Computed values

ωB97M-V/SMD//B3LYP-D4 with no outer waters gives [VOF3(H2O)]⁻ in aqueous solution (distorted trigonal bipyramidal, doublet) a V-F bond order (Wiberg) of 0.52, a V–oxo bond order (Wiberg) of 1.91 and a WBI(V–OH₂) of 0.28.
ωB97M-V/SMD//B3LYP-D4 with no outer waters gives aqueous [VO2F2]⁻ (tetrahedral, singlet) a V-F bond order (Wiberg) of 0.63 and a V–oxo bond order (Wiberg) of 1.77.